Cl4 Sn1 Yb1 in P2/m
functional: r²SCAN
crystallographic density Dx: 3.99 g/cm3
energy above the lowest-energy combination of other phases: 88 meV/atom
atomization energy per atom: 3.58 eV atom⁻¹